{"compound": "clean ruthenium (0001) surface", "system": "reaction Ru(chd)(CO)3 → Ru(chd)(CO)2* + CO* (Ru(chd)(CO)3 = tricarbonyl(1,3-cyclohexadiene)ruthenium) at a full inhibitor layer of butanal (bound by butanal → C4H7O* + ½ H2; 3.8 per nm²), less one molecule per cell,, 1.57 nm² periodic slab model", "method": "r2SCAN+rVV10", "remark": "not checked against measurements; the inhibitors move aside, over an unknown barrier; the top may be a constrained point on the way into the layer", "transition-state energy (relative to the separated reactants) [eV]": -0.22, "shift of the transition-state energy by the inhibitor (inhibited less uninhibited surface, each at its best site) [eV]": 3.84}
{"compound": "methylated amorphous SiO2 (a model of SiOCH), with 2.8 Si-CH3 and 1.4 OH per nm²", "system": "reaction [C4H12NSi]* + Ru(acac)2(CO)2 → [C4H12NSi]Ru(acac)2(CO)* + CO (Ru(acac)2(CO)2 = bis(acetylacetonato)dicarbonylruthenium) at a full inhibitor layer of bis(dimethylamino)dimethylsilane (bound by SiMe2(NMe2)2 + H* → SiC4H12N* + C2H7N; 0.7 per nm²), 1.45 nm² cell", "method": "r2SCAN+rVV10", "remark": "not checked against measurements; one patch of a glass that a learned potential made; the slab may have a lower form", "transition-state energy (relative to the separated reactants) [eV]": 1.44, "activation barrier (from the adsorbed state) [eV]": 2.26, "reaction energy (from the separated reactants to the adsorbed products) [eV]": 0.31, "reaction energy (from the separated reactants to the separated products) [eV]": 0.47}
{"compound": "bare W(110)", "system": "reaction [C5H14NSi]* + HfCp2Cl2 → Cl* + [C5H14NSi]Hf(C5H5)2Cl* (HfCp2Cl2 = dichlorobis(cyclopentadienyl)hafnium) at a full inhibitor layer of (dimethylamino)trimethylsilane (bound by SiMe3(NMe2) → SiC5H14N* + ½ H2; 2.0 per nm²), 1.48 nm² cell", "method": "optB88-vdW//r2SCAN+rVV10", "remark": "not checked against measurements; the top may be a constrained point on the way into the layer", "transition-state energy (relative to the separated reactants) [eV]": 0.46, "activation barrier (from the adsorbed state) [eV]": 1.22}
{"compound": "a-Al2O3 slab with 7.2 surface OH per nm²", "system": "reaction acetone → C3H5O* + H* (as an enolate), 1.11 nm² periodic slab model", "method": "rev-vdW-DF2//r2SCAN+rVV10", "remark": "r2SCAN+rVV10 missed its lab check on barriers; a lower path may exist; one patch of a glass that a learned potential made; other bonds change too; the slab has a lower form", "transition-state energy (relative to the separated reactants) [eV]": 0.05}
{"compound": "amorphous Si3N4 with 4.3 NH2 and 4.3 NH per nm²", "system": "reaction [C6H4N3]* + Hf(NMe2)4 → NMe2* + [C6H4N3]Hf(NMe2)3 (Hf(NMe2)4 = tetrakis(dimethylamido)hafnium) at a full inhibitor layer of benzotriazole (bound by benzotriazole + NH2* → C6H4N3* + NH3; 3.4 per nm²), 1.16 nm² cell", "method": "rev-vdW-DF2//r2SCAN+rVV10", "remark": "not checked against measurements; from a constrained structure, not a true saddle; its edge-sharing tetrahedra may be unusually reactive; one patch of a glass that a learned potential made; the slab has a lower form", "transition-state energy (relative to the separated reactants) [eV]": 2.73, "activation barrier (from the adsorbed state) [eV]": 3.34}
{"compound": "bare HfO2(-111) in the monoclinic phase", "system": "reaction Hf(NEtMe)4 → Hf(NEtMe)3* + NEtMe* (dissociative adsorption), 1.31 nm² simulation cell", "method": "ωB97M-V//r2SCAN+rVV10", "remark": "r2SCAN+rVV10 missed its lab check on barriers; a higher saddle may lie on the way; a lower path may exist; crowded by its periodic images; the saddle covers only a later part of the step", "transition-state energy (relative to the separated reactants) [eV]": -3.24, "reverse barrier [eV]": 0.56}
{"compound": "amorphous silicon oxyfluoride (SiOF) whose F atomic fraction is 7% (represented by Si36F8O68)", "system": "reaction Si-F + H2O → Si-OH + HF of one molecule with one Si-F bond, at one typical bond of length 1.58 Å, where the Si under attack is bound to F at 1.58 Å and three O at 1.60, 1.62 and 1.62 Å, and the departing F to 1 Si", "method": "r2SCAN+rVV10", "remark": "barely checked against measurements; the glass is a bond-switching model; probably about 0.2 eV too low, to judge by coupled cluster on molecules", "transition-state energy (relative to the free gas and the empty glass) [eV]": 0.87, "activation barrier (from the molecule's lowest state beside the bond) [eV]": 1.32}
{"compound": "TiN(100) (clean surface)", "system": "reaction RuCp2 → C10H9Ru* + H* (by C-H scission, on the surface's metal atoms; RuCp2 = bis(cyclopentadienyl)ruthenium) at a full inhibitor layer of butanal (bound by butanal → C4H7O* + ½ H2; 5.6 per nm²), 1.78 nm² periodic slab model", "method": "optB88-vdW//r2SCAN+rVV10", "remark": "not checked against measurements; from a constrained structure, not a true saddle", "transition-state energy (relative to the separated reactants) [eV]": 4.98, "activation barrier (from the adsorbed state) [eV]": 5.75, "shift of the transition-state energy by the inhibitor (inhibited less uninhibited surface, each at its best site) [eV]": 4.30}